First-principles data

Compound	Case	Theory	Reactant Zr-Cl distance to the leaving group [Å]	Total WMBO to the leaving ligand	k$_{rel}$ (relaxed force constant) of the bond undergoing dissociation [N/m]	net Bader charge on the leaving group in the reactant [e]	Electronic dissociation energy to frozen fragments [kJ/mol]
gas-phase reaction ZrEtCl3 → ZrEtCl2 + Cl	-	PBE0-D3(BJ)	2.334	1.02	230	-0.62	523
the gas-phase reaction ZrCl3(Me-amd) → ZrCl2(Me-amd) + Cl	Me-amd: N,N'-dimethylacetamidinato	PBE0-D3(BJ)	2.375	0.91	194	-0.65	509
gas-phase reaction ZrHCl3 → ZrHCl2 + Cl	-	PBE0-D3(BJ)	2.316	1.07	245	-0.60	514
gas-phase reaction ZrCl(OH)3 → Zr(OH)3 + Cl	-	PBE0-D3(BJ)	2.382	0.88	207	-0.69	523